La4MgZn (space group #123), neutral Mg-on-Zn antisite defect (MgZn), 24-atom supercell, referenced to the pure elements by DFT (PBEsol) => formation energy 0.52 eV
BiHSrZn (space group #156), neutral Sr-site vacancy (VSr), 36-atom supercell, referenced to the pure elements by WC (remark: doubtful: it includes the strain energy of another functional's geometry) => formation energy 3.98 eV
La2Rh3AuGa4 (space group P-4m2), neutral Ga vacancy (site 1 of 3), 30-atom cell, from the pure elements by r2SCAN+SOC (remark: doubtful: it includes the strain energy of another functional's geometry) => formation energy 1.58 eV
Mg5Zn2In (space group Fmmm), neutral Mg interstitial, 32-atom cell, from the pure elements by TM (remark: doubtful: it includes the strain energy of another functional's geometry) => formation energy 0.38 eV
Mo2S3Te (space group #26), neutral Mo-on-Te antisite defect (MoTe), 24-atom supercell, referenced to the pure elements by SevenNet-l3i5 (machine-learned potential) (remark: doubtful: it includes the strain energy of another functional's geometry) => formation energy 3.22 eV
Ir9NiRu2 (space group #123), neutral Ni-on-Ru antisite defect (NiRu), 48-atom supercell, referenced to the pure elements by DFT (r2SCAN) => formation energy 0.48 eV
C6Hf3NbTa2 (space group #2), neutral C self-interstitial (C_i), 24-atom supercell, referenced to the pure elements by OFR2 (remark: doubtful: it includes the strain energy of another functional's geometry) => formation energy 4.45 eV
Ba2Ga4Si3Zn (space group #115), neutral Si-site vacancy (VSi) (5-fold site), 30-atom supercell, referenced to the pure elements by PET-OMAD-S (machine-learned potential) => formation energy 1.03 eV